gas-phase ion-pair formation e⁻ + Cu(acac)(N2) → Cu(acac)⁻ + N2⁺ + e⁻, acac: acetylacetonato by PBE0-D3(BJ)//ωB97X-D3(BJ) (remark: not checked against measurements) -> thermochemical threshold at 0 K 16.15 eV
gas-phase dissociative ionization e⁻ + AlMe(SH) → Al(SH) + CH3⁺ + 2 e⁻ by r²SCAN-D4//ωB97X-D3(BJ) (remark: not checked against measurements) -> thermochemical threshold at 0 K 12.00 eV